With DFT (LDA), we obtain for Ba-doped polar orthorhombic ZrO2 (Pca2₁) with Ba on 6.25% of cation sites and charge-compensating vacancies on 3.12% of O sites ((001) film at 0% biaxial strain, one quasi-random Zr30Ba2O62 cell, single domain, axis 1 the long one and 3 along the polarization as counted from fluorite) (remark: not checked against measurements) a second-order elastic constant C11 of 357 GPa, a second-order elastic constant C22 of 316 GPa, a second-order elastic constant C33 of 321 GPa, a second-order elastic constant C23 of 105 GPa, a second-order elastic constant C13 of 114 GPa and a second-order elastic constant C12 of 140 GPa.
Calculations on polar orthorhombic (Pca21) HfO2 with Sm on 12.5% of the cation sites and compensating vacancies on 3.12% of the O sites (stress-free, one quasi-random Hf28Sm4O62 cell, single domain, axis 1 the long one and 3 along the polarization as counted from fluorite) with r2SCAN+rVV10 (remark: not checked against measurements) yield a second-order elastic constant C11 of 331 GPa, a second-order elastic constant C22 of 375 GPa, a second-order elastic constant C33 of 377 GPa, a second-order elastic constant C23 of 132 GPa, a second-order elastic constant C13 of 115 GPa and a second-order elastic constant C12 of 147 GPa.
With r2SCAN+rVV10, we obtain for wurtzite Al0.75Sc0.25N with Be on 2.08% of the cation sites and O on 2.08% of the anion sites (stress-free, one quasi-random Al35Sc12BeN47O cell, single domain) (remark: not checked against measurements) a second-order elastic constant C11 of 325 GPa, a second-order elastic constant C12 of 146 GPa, a second-order elastic constant C13 of 128 GPa, a second-order elastic constant C33 of 243 GPa and a second-order elastic constant C44 of 106 GPa.
Calculations on Ca-Ta co-doped wurtzite AlN with 33.3% Ca and 16.7% Ta on the cation sites (stress-free, one quasi-random Al24Ca16Ta8N48 cell, single domain) with DFT-r2SCAN (remark: not checked against measurements) yield a second-order elastic constant C11 of 191 GPa, a second-order elastic constant C12 of 101 GPa, a second-order elastic constant C13 of 91 GPa, a second-order elastic constant C33 of 136 GPa and a second-order elastic constant C44 of 68 GPa.
With DFT (LDA), we obtain for polar orthorhombic (Pca21) ZrO2 with Ca on 3.12% of the cation sites and Nb on 6.25% of the cation sites (stress-free, one quasi-random Zr29Nb2CaO64 cell, single domain, axis 1 the long one and 3 along the polarization as counted from fluorite) (remark: not checked against measurements) a second-order elastic constant C11 of 391 GPa, a second-order elastic constant C22 of 383 GPa, a second-order elastic constant C33 of 362 GPa, a second-order elastic constant C23 of 130 GPa, a second-order elastic constant C13 of 125 GPa and a second-order elastic constant C12 of 161 GPa.
Calculations on wurtzite GaN doped with 8.33% B on the cation sites (stress-free, one quasi-random Ga44B4N48 cell, single domain) with r2SCAN+rVV10 (remark: not checked against measurements) yield a second-order elastic constant C11 of 385 GPa, a second-order elastic constant C12 of 140 GPa, a second-order elastic constant C13 of 103 GPa, a second-order elastic constant C33 of 417 GPa and a second-order elastic constant C44 of 104 GPa.
Calculations on wurtzite AlN doped with 8.33% La on the cation sites ((0001) film at +1% biaxial strain, one quasi-random Al44La4N48 cell, single domain) with DFT (LDA) (remark: not checked against measurements) yield a second-order elastic constant C11 of 315 GPa, a second-order elastic constant C12 of 127 GPa, a second-order elastic constant C13 of 112 GPa, a second-order elastic constant C33 of 302 GPa and a second-order elastic constant C44 of 96 GPa.
With DFT (LDA), we obtain for Zn-Ti co-doped wurtzite AlN with 16.7% Zn and 16.7% Ti on the cation sites ((0001) film at -2% biaxial strain, one quasi-random Al32Zn8Ti8N48 cell, single domain) (remark: not checked against measurements) a second-order elastic constant C11 of 359 GPa, a second-order elastic constant C12 of 169 GPa, a second-order elastic constant C13 of 136 GPa, a second-order elastic constant C33 of 347 GPa and a second-order elastic constant C44 of 82 GPa.
Calculations on polar orthorhombic (Pca21) Hf0.5Zr0.5O2 with N on 1.56% of the anion sites and F on 1.56% of the anion sites (stress-free, one quasi-random Hf16Zr16O62NF cell, single domain, axis 1 the long one and 3 along the polarization as counted from fluorite) with r2SCAN+rVV10 (remark: not checked against measurements) yield a second-order elastic constant C11 of 396 GPa, a second-order elastic constant C22 of 403 GPa, a second-order elastic constant C33 of 396 GPa, a second-order elastic constant C23 of 133 GPa, a second-order elastic constant C13 of 116 GPa and a second-order elastic constant C12 of 153 GPa.
With DFT-PBEsol, we obtain for wurtzite AlN doped with 33.3% Gd on the cation sites ((0001) film at +2% biaxial strain, one quasi-random Al32Gd16N48 cell, single domain) (remark: not checked against measurements) a second-order elastic constant C11 of 222 GPa, a second-order elastic constant C12 of 112 GPa, a second-order elastic constant C13 of 110 GPa, a second-order elastic constant C33 of 201 GPa and a second-order elastic constant C44 of 76 GPa.
With DFT-PBEsol, we obtain for wurtzite AlN with Ca on 25% of the cation sites and Zr on 25% of the cation sites (stress-free, one quasi-random Al24Ca12Zr12N48 cell, single domain) (remark: not checked against measurements) a second-order elastic constant C11 of 212 GPa, a second-order elastic constant C12 of 127 GPa, a second-order elastic constant C13 of 103 GPa, a second-order elastic constant C33 of 126 GPa and a second-order elastic constant C44 of 73 GPa.
Calculations on wurtzite-type Al0.67Sc0.33N with charge-balanced vacancy concentrations of 2.08% on the cation sublattice and 2.08% on the N sublattice (stress-free, one quasi-random Al31Sc16N47 cell, single domain) with DFT (LDA) yield a second-order elastic constant C11 of 286 GPa, a second-order elastic constant C12 of 152 GPa, a second-order elastic constant C13 of 130 GPa, a second-order elastic constant C33 of 155 GPa and a second-order elastic constant C44 of 96 GPa.
With DFT (LDA), we obtain for magnesium-doped wurtzite ZnO, 50% of cation sites, column-ordered along the c direction (stress-free, Zn24Mg24O48 cell, single domain) (remark: not checked against measurements) a second-order elastic constant C11 of 210 GPa, a second-order elastic constant C12 of 123 GPa, a second-order elastic constant C13 of 111 GPa, a second-order elastic constant C33 of 190 GPa and a second-order elastic constant C44 of 45 GPa.
Calculations on wurtzite Al0.75Sc0.25N with La on 8.33% of the cation sites ((0001) film at 0% biaxial strain, one quasi-random Al32Sc12La4N48 cell, single domain) with DFT-PBEsol (remark: not checked against measurements) yield a second-order elastic constant C11 of 255 GPa, a second-order elastic constant C12 of 138 GPa, a second-order elastic constant C13 of 117 GPa, a second-order elastic constant C33 of 211 GPa and a second-order elastic constant C44 of 77 GPa.
With DFT-r2SCAN, we obtain for polar orthorhombic (Pca21) ZrO2 with Mg on 3.12% of the cation sites and compensating vacancies on 1.56% of the O sites (stress-free, one quasi-random Zr31MgO63 cell, single domain, axis 1 the long one and 3 along the polarization as counted from fluorite) (remark: not checked against measurements) a second-order elastic constant C11 of 334 GPa, a second-order elastic constant C22 of 374 GPa, a second-order elastic constant C33 of 377 GPa, a second-order elastic constant C23 of 123 GPa, a second-order elastic constant C13 of 98 GPa and a second-order elastic constant C12 of 127 GPa.
With DFT-HSE06, we obtain for wurtzite AlN with Ti on 8.33% of the cation sites and C on 8.33% of the anion sites (stress-free, one quasi-random Al44Ti4C4N44 cell, single domain) (remark: not checked against measurements) a second-order elastic constant C11 of 385 GPa, a second-order elastic constant C12 of 145 GPa, a second-order elastic constant C13 of 119 GPa, a second-order elastic constant C33 of 328 GPa and a second-order elastic constant C44 of 118 GPa.
Calculations on Al-doped ferroelectric orthorhombic HfO2 (Pca2_1, 12.5% of cation sites) with charge-compensating vacancies on 3.12% of the O sites and the dopants successively filling adjacent cation planes perpendicular to the a axis (stress-free, Hf28Al4O62 cell, single domain, axis 1 the long one and 3 along the polarization as counted from fluorite) with DFT-HSE06 (remark: not checked against measurements; the polar phase is strongly distorted) yield a second-order elastic constant C11 of 158 GPa, a second-order elastic constant C22 of 345 GPa, a second-order elastic constant C33 of 324 GPa, a second-order elastic constant C23 of 92 GPa, a second-order elastic constant C13 of 0.0 GPa and a second-order elastic constant C12 of 61 GPa.
Calculations on wurtzite GaN with Ca on 25% of the cation sites and Hf on 25% of the cation sites (stress-free, one quasi-random Ga24Ca12Hf12N48 cell, single domain) with DFT-r2SCAN (remark: not checked against measurements) yield a second-order elastic constant C11 of 214 GPa, a second-order elastic constant C12 of 121 GPa, a second-order elastic constant C13 of 108 GPa, a second-order elastic constant C33 of 163 GPa and a second-order elastic constant C44 of 64 GPa.
With DFT-PBEsol, we obtain for Zn-Si co-doped wurtzite GaN with 16.7% Zn and 16.7% Si on the cation sites ((0001) film at 0% biaxial strain, one quasi-random Ga32Zn8Si8N48 cell, single domain) (remark: not checked against measurements) a second-order elastic constant C11 of 337 GPa, a second-order elastic constant C12 of 128 GPa, a second-order elastic constant C13 of 97 GPa, a second-order elastic constant C33 of 374 GPa and a second-order elastic constant C44 of 89 GPa.
With DFT-r2SCAN, we obtain for S-doped wurtzite Zn0.67Mg0.33O (2.08% anion substitution) (stress-free, one quasi-random Zn32Mg16O47S cell, single domain) (remark: not checked against measurements) a second-order elastic constant C11 of 203 GPa, a second-order elastic constant C12 of 117 GPa, a second-order elastic constant C13 of 103 GPa, a second-order elastic constant C33 of 193 GPa and a second-order elastic constant C44 of 43 GPa.
With DFT (LDA), we obtain for Zn-Ge co-doped wurtzite GaN with 16.7% Zn and 16.7% Ge on the cation sites (stress-free, one quasi-random Ga32Zn8Ge8N48 cell, single domain) (remark: not checked against measurements) a second-order elastic constant C11 of 346 GPa, a second-order elastic constant C12 of 134 GPa, a second-order elastic constant C13 of 100 GPa, a second-order elastic constant C33 of 388 GPa and a second-order elastic constant C44 of 90 GPa.
Calculations on wurtzite AlN with Zn on 25% of the cation sites and Ge on 25% of the cation sites (stress-free, one quasi-random Al24Zn12Ge12N48 cell, single domain) with DFT-r2SCAN (remark: not checked against measurements) yield a second-order elastic constant C11 of 350 GPa, a second-order elastic constant C12 of 127 GPa, a second-order elastic constant C13 of 97 GPa, a second-order elastic constant C33 of 377 GPa and a second-order elastic constant C44 of 98 GPa.
Calculations on polar orthorhombic (Pca21) Hf0.5Zr0.5O2 with Ga on 12.5% of the cation sites and compensating vacancies on 3.12% of the O sites (stress-free, one quasi-random Hf14Zr14Ga4O62 cell, single domain, axis 1 the long one and 3 along the polarization as counted from fluorite) with DFT-HSE06 (remark: not checked against measurements; the polar phase is strongly distorted) yield a second-order elastic constant C11 of 288 GPa, a second-order elastic constant C22 of 369 GPa, a second-order elastic constant C33 of 370 GPa, a second-order elastic constant C23 of 124 GPa, a second-order elastic constant C13 of 81 GPa and a second-order elastic constant C12 of 112 GPa.
With DFT-r2SCAN, we obtain for polar orthorhombic (Pca21) ZrO2 with Ge on 6.25% of the cation sites ((001) film at 0% biaxial strain, one quasi-random Zr30Ge2O64 cell, single domain, axis 1 the long one and 3 along the polarization as counted from fluorite) (remark: not checked against measurements) a second-order elastic constant C11 of 282 GPa, a second-order elastic constant C22 of 371 GPa, a second-order elastic constant C33 of 380 GPa, a second-order elastic constant C23 of 131 GPa, a second-order elastic constant C13 of 86 GPa and a second-order elastic constant C12 of 110 GPa.